Computed values

the Ta(SH)⁻ + SH channel of dissociative attachment to Ta(SH)2 in the gas phase was studied in CCSD(T)//ωB97X-D3(BJ) (remark: not checked against measurements; a ground state's spin is unsure), where its thermochemical reaction threshold ΔE(0 K) equals 2.91 eV.

Within CCSD(T)//PBE0-D3(BJ), the gas-phase reaction Sn(iBu)Cl3 → SnHCl3 + Me2C=CH2 (remark: not checked against measurements) is found to have a one-step enthalpic barrier at 298 K of 269.9 kJ mol⁻¹.

polar orthorhombic (Pca21) HfO2 with Lu on 3.12% of the cation sites and Nb on 3.12% of the cation sites (stress-free, one quasi-random Hf30LuNbO64 cell, uniform polarization reversal through the tetragonal structure) was studied in r2SCAN meta-GGA (remark: not checked against measurements), where its ferroelectric switching energy barrier equals 76.1 meV per formula unit, its energy of the switched state referenced to the as-built state, dopants staying on the same sites equals -1.1 meV per formula unit and its Ps along c (ΔP/2) equals 52.0 μC/cm2.

Within ωB97M-V//r2SCAN+rVV10, the ligand transfer F* + SiHCl(CH3)2 → Cl* + SiHF(CH3)2, which hands Cl to a top Hf atom (originally bonded to 5 F and 3 O) on fluorine-terminated m-HfO2(-111) with a F surface density of 18.3 nm⁻² (1.31 nm² supercell) (remark: r2SCAN+rVV10 missed its lab check on barriers; a lower path may exist; the starting site has a lower form; the surface is metastable, as it has a lower form) is found to have a barrier height measured from the adsorbed state of 1.62 eV, a transition-state energy relative to the separated reactants of 0.96 eV and a reverse barrier height referenced to the adsorbed products of 0.52 eV.

the Si-Cl cleavage reaction between the HF2⁻ anion and halogen-etched silicon in aqueous media (cluster model: Si(SiH3)3-Cl) (extra explicit H2O: 3, etchant: 1 mol/L, pathway: direct, no adduct) was studied in ωB97M-V/SMD//B3LYP-D4 (remark: this method missed its lab check; rough, as its top isn't a saddle), where its gas-phase electronic contribution to the activation free energy at 25 °C equals 160.1 kJ mol⁻¹, its implicit solvation contribution to the free energy barrier at 25 °C equals -70.9 kJ mol⁻¹, its ZPE correction to the activation free energy at 25 °C equals -13.4 kJ mol⁻¹, its thermal enthalpy correction to ΔG‡ (excluding ZPE) at 25 °C equals 4.5 kJ mol⁻¹ and its contribution of the entropy of activation to ΔG‡ at 25 °C (−TΔS‡) equals -11.9 kJ mol⁻¹.

Within r2SCAN meta-GGA, an O atom (bonded to 1 In and 2 Ga at 1.82 to 2.20 Å) in amorphous ternary oxide containing indium and gallium in a mole ratio of 1 to 1 (pristine structure from quench run 2) (remark: such values missed their lab check; a learned potential made the glass) is found to have a ¹⁷O quadrupolar coupling constant C_Q of 4.26 MHz and an electric-field-gradient (EFG) asymmetry η of 0.75.

the gas-phase dissociation ZnCl(O2CH)⁻ → Zn(O2CH)⁻ (rearranged) + Cl was studied in ωB97M-V//ωB97X-D3(BJ) (remark: not checked against measurements), where its 0 K dissociation energy equals 3.42 eV.

Within scalar-relativistic ωB97M-V, an isolated pair of neutral K and Os atoms (lowest electronic state found, head-on collision, by centre-of-mass energy) (remark: not checked against measurements; lacks spin-orbit coupling, which matters here) is found to have a minimum interatomic separation R_min in a collision at 1 eV of 2.068 angstrom, a minimum interatomic separation R_min in a collision at 3 eV of 1.862 angstrom, a minimum interatomic separation R_min in a collision at 10 eV of 1.593 angstrom, a minimum interatomic separation R_min in a collision at 30 eV of 1.353 angstrom and a minimum interatomic separation R_min in a collision at 100 eV of 1.076 angstrom.

Within HISS, a Ge dangling bond (backed by three Ge) with added H near the interface of nitrided GeO2 on Ge(001) (at a depth of 0.9 Å in the Ge from interface 1) (remark: one site in one model; shallow levels aren't counted; a lower structure may be missing) is found to have a stable charge state throughout the Ge band gap of 0.00 e.

Within RPBE on r2SCAN+rVV10 geometries, an orthorhombic (Pca2_1) Hf0.5Zr0.5O2(001) ferroelectric capacitor with Ti-terminated TiN(111) electrodes at zero bias (8 cation planes thick, ordered alloy, rock-salt TiN strained to fit the film, abrupt single-domain model, polarization counted from cubic fluorite, with 1 O removed for each outermost cation at its top interface) (remark: not checked against measurements; a band edge is near the Fermi level in r2SCAN+rVV10, so carriers may spill into the film; such voltages were far off in lab checks, mostly with the wrong sign) is found to have an internal bias voltage at zero displacement field (top minus bottom electron barrier height) of -0.04 V.

the reaction Ru(tmm)(CO)2* → Ru(CO)2* + tmm* on Ru(0001) precovered with 9.8 O per nm² (1.02 nm² cell, tmm: trimethylenemethane) was studied in harmonic transition-state theory on RPBE//rev-vdW-DF2 (remark: the layer rearranges into a higher form than its reference, and a lower one may exist; the barrier may be too low, as DFT didn't follow the whole path; DFT didn't follow the whole path), where its log10 of the forward rate constant in s⁻¹ at 200 °C equals -30.5, its log10 of the forward rate constant in s⁻¹ at 300 °C equals -23.1, its log10 of the forward rate constant in s⁻¹ at 400 °C equals -17.8 and its log10 kb (s⁻¹ per site, unit coverages) at 300 °C equals -25.4.

a pair of neutral Zr and Tl atoms in vacuum (best candidate found for the electronic ground state) was studied in scalar-relativistic r2SCAN, where its ΔE from the lowest to the next-lowest electronic configuration found at R = 2.6 Å equals 0.33 eV.

the MoO(OSiH2OSiH2OH)F3···HF product complex formed from MoOF4 and HOSiH2OSiH2OH in the gas phase (singlet; second reactant: a molecular model of a pair of neighbouring silanols; surface modeled: silica) was studied in PW6B95-D3(BJ)//ωB97X-D3(BJ) (remark: not checked against measurements), where its ΔH_298 with respect to the isolated reactants equals -82.6 kJ mol⁻¹.

Within binary-encounter-Bethe (BEB) theory on Hartree-Fock orbitals with an ωB97M-V threshold, gaseous Zr(CF3)Cl3 (name: trichloro(trifluoromethyl)zirconium) (remark: not checked against measurements; Hartree-Fock's electronic state may differ from DFT's) is found to have a peak value of the total electron ionisation cross-section Q_ion of 15.8 Å² and an electron impact energy at maximum σ_ion of 88 eV.

a pair of neutral Zr and Lu atoms in vacuum (lowest-energy state found, separate α and β spatial orbitals) was studied in scalar-relativistic r2SCAN, where its S² expectation value at an internuclear distance of 2.4 Å equals 8.78.

Within HSE06 on r2SCAN geometries, InGaZnO4 (R3m) with Si on 25% of the Zn sites (3.1×10²¹ cm⁻³) (crystal with Ga and Zn in separate layers, periodic array of neutral dopants, at the undoped r2SCAN lattice, no spin-orbit coupling) (remark: this method missed its lab check) is found to have an optical effective mass of electrons m*_opt of 0.775 m_e and an unscreened plasma energy ħω_p of 3.30 eV.

an adlayer of CN on Si-terminated tetragonal WSi2(112) (1.24 nm² cell) was studied in r2SCAN+rVV10//rev-vdW-DF2 (remark: not checked against measurements; the surface itself rearranges), where its ΔEf per adsorbate at θ = 4.8 nm⁻² (ref. CH4(g), NH3(g), H2(g)) equals 2.72 eV and its ΔEf per adsorbate at θ = 9.6 nm⁻² (ref. CH4(g), NH3(g), H2(g)) equals 3.01 eV.

a pair of neutral Ca and Hf atoms in vacuum (lowest-energy state found, separate α and β spatial orbitals) was studied in scalar-relativistic CCSD(T) (remark: unlike r2SCAN's), where its net number of unpaired electrons at 1.1 Å equals 4, its net number of unpaired electrons at 1.8 Å equals 0.00 and its net number of unpaired electrons at 2 Å equals 0.00.

Within rev-vdW-DF2//r2SCAN+rVV10, the reaction [C5H7O2]* + Mo(C6H6)2 → [C5H7O2]Mo(C6H6)* + C6H6 at a full inhibitor layer of acetylacetone (enol) (bound by Hacac → C5H7O2* + ½ H2; 3.4 per nm²), less one molecule per cell, on bare (100) face of TiN (surface cell area 1.78 nm²) (remark: not checked against measurements; a structure isn't fully relaxed) is found to have an adsorbed-product state energy with respect to the isolated reactants of 0.43 eV and a ΔEr for non-interacting reactants going to non-interacting products of 0.72 eV.

a single SnSe sheet adopting the SnS crystal structure (relaxed from an initially polar configuration at a biaxial strain of -2%) was studied in r2SCAN meta-GGA (remark: not checked against measurements), where its σ_armchair (2D, tension positive) equals -0.74 N/m and its 2D membrane stress in the zigzag (ZZ) direction (+ tensile, − compressive) equals -1.23 N/m.

monoclinic P21/c Hf0.5Zr0.5O2 co-doped with La (12.5%) and W (6.25%) on the cation sublattice (relaxed lattice parameters and positions (zero stress), one Hf13Zr13La4W2O64 SQS, no configurational averaging) was studied in r2SCAN+rVV10 (remark: the monoclinic phase is strongly distorted), where its theoretical density equals 7.774 g/cm³ and its effective polar-mode frequency equals 243 cm⁻¹.

Within RPBE//r2SCAN+rVV10, the reaction AlBr3* → Al vacancy + AlBr3(g) at a top Al atom (originally bonded to 3 F and 3 O) on fluorinated alpha-Al2O3(0001), 10.2 F/nm² (for a reconstructed variant of the surface, lateral cell area 1.37 nm²) (remark: not checked against measurements; a state may be metastable; the starting site has a lower form; the surface has many rebuilt forms, and lower ones may exist) is found to have an etch product desorption energy of 2.10 eV.

Within r2SCAN-D4//ωB97X-D3(BJ), gaseous CoI(CO)3 (name: tricarbonyliodocobalt) (remark: not checked against measurements; a ground state's spin is unsure) is found to have a vertical ionization potential of 8.50 eV, an adiabatic ionisation energy of 8.47 eV and an adiabatic EA of 2.60 eV.

Within optB88-vdW//rev-vdW-DF2, N2H4* → NH2NH* + H* on Mo(110) precovered with 12.5 NH/nm² (supercell area of 1.12 nm²) (remark: the same calculation in rev-vdW-DF2 missed its lab check on clean surfaces' barriers; the barrier may be too high, as the path starts above the reactants' lowest state) is found to have an activation barrier relative to the adsorbed reactant of 1.11 eV, a transition-state energy relative to the separately adsorbed products of 1.58 eV and a coverage-induced shift of the transition-state energy from its clean-surface value, both relative to the gas phase of 1.42 eV.

the gas-phase insertion MoH2Cp2 + SiF2 → MoH(SiHF2)Cp2 was studied in transition-state theory with Eckart tunneling on ωB97M-V//ωB97X-D3(BJ) (remark: this method missed its lab check on rates; part of the path wasn't followed, so the barrier may be higher; may be far slower at low pressure), where its log10 P_rxn (per collision, T = 100 °C, high-pressure limit) equals -9.9, its log10 P_rxn (per collision, T = 200 °C, high-pressure limit) equals -8.9, its log10 P_rxn (per collision, T = 300 °C, high-pressure limit) equals -8.2 and its log10 P_rxn (per collision, T = 400 °C, high-pressure limit) equals -7.7.

the Co adatom on Si-terminated fluorite CoSi2(311) (unreconstructed surface, lowest-energy termination) was studied in r2SCAN meta-GGA (remark: not checked against measurements; its lowest form is Si vacancy plus Si adatom plus Co adatom; a lower path may exist; this ideal face wouldn't be stable in equilibrium), where its magnitude of the imaginary frequency at the saddle point, across [0-11] equals 3.2 THz.

the gas-phase reaction Al(CH3CH(CH2)CH3)3 → AlH(CH3CH(CH2)CH3)2 + CH3C(CH2)CH3 was studied in transition-state theory on ωB97M(2)//PBE0-D3(BJ) with Lindemann falloff (remark: the same calculation in ωB97M-V missed its lab check on main-group rates), where its base-10 logarithm of the reaction rate constant in s⁻¹ at 300 °C in N2 at 100 Pa equals 3.3.

An O atom (bonded to 2 In and 2 Zn; 3.08 Å from the defect) at interstitial H (charge -1; as H on metal; nearest metals In at 1.9 Å, Zn at 1.9 Å, Zn at 3.0 Å, In at 3.1 Å and In at 3.3 Å) in amorphous oxide with a metal composition of In:Ga:Zn = 5:1:6 was studied in HSE06 on r2SCAN geometries (remark: such values missed their lab check; a learned potential made the glass; usually not the lowest form at this charge), where its ¹⁷O quadrupolar coupling constant C_Q equals 3.19 MHz.

Within r2SCAN+rVV10, orthorhombic Pca2_1 Hf0.5Zr0.5O2 with Al and Sc on 6.25% and 6.25% of the cation sites and compensating V_O on 3.12% of the O sites (relaxed lattice parameters and positions (zero stress), one Hf14Zr14Al2Sc2O62 SQS, no configurational averaging) (remark: a more distorted form of the stress-free polar phase is lower) is found to have an εr^S (static, mean) of 25.8, a static dielectric tensor component ε11 at fixed strain, with 1 along the long axis a of 21.0, a clamped static relative permittivity along b of 24.9 and an εc at fixed strain (static, polar axis) of 31.3.

Within ωB97M-V//PBE0-D3(BJ), the gas-phase reaction TaH(NMe2)4 → Ta(NMe2)3 + HNMe2 (remark: not checked against measurements; the saddle lies below the separated products) is found to have a one-step enthalpic barrier at 298 K of 210.7 kJ mol⁻¹, a Δ‡G (one step, 298 K, 1 bar) of 207 kJ mol⁻¹, a Δ‡G (one step, 500 K, 1 bar) of 206 kJ mol⁻¹ and a Δ‡G (one step, 700 K, 1 bar) of 207 kJ mol⁻¹.

a single N-for-Ni substitution 0.3 Å under the mixed Ni–Si termination of NiSi(111) (nitrogen atom shifts off its nominal site on relaxing, crystal axes b < a < c) was studied in rev-vdW-DF2, where its vertical position of N above the clean surface's outermost atoms equals 0.23 angstrom, its deviation of the nitrogen atom from the regular lattice position equals 1.39 angstrom, its nearest-neighbor N–Si distance equals 1.80 angstrom, its Bader charge on N equals -2.13 e and its greatest distance moved by a host atom equals 0.84 angstrom.

An O atom (neighbours Ga at 1.79 Å (which has 4 O), Ga at 1.80 Å (3 O); 2.81 Å from the defect) at an O vacancy holding one H (charge -1; as H on metal; the missing O was bonded to 2 In, 1 Ga and 1 Zn; nearest metals Ga at 1.7 Å, Zn at 2.6 Å, In at 2.6 Å, In at 3.0 Å and Zn at 3.4 Å) in low-density a-InGaZnO4 model with ρ = 4.75 g·cm⁻³ was studied in r2SCAN meta-GGA (remark: such values missed their lab check; a learned potential made the glass; it may ionize in a larger cell; metals trap two of the electrons, and in HSE06 such forms are almost never as stable as charge +1; includes a lasting rearrangement of the glass), where its ¹⁷O quadrupolar coupling constant C_Q equals -6.45 MHz and its electric-field-gradient (EFG) asymmetry η equals 0.62.